wurtzite GaN in P63mc, Si on N's site, charge 0, spin 1/2, about C1 symmetry, nucleus: Ga with 3 N at 1.93 to 1.96 Å and 1 Si at 2.23 Å, 2.23 Å from the atom with the most spin | DD-PBE0 on HSE06 geometries (remark: the isotropic part lacks core polarization) | Fermi contact term for ⁶⁹Ga: 31.0 MHz | Ga-69 dipolar hyperfine constant A<sub>dip</sub> (A∥ = A<sub>iso</sub> + 2A_dip): 15.6 MHz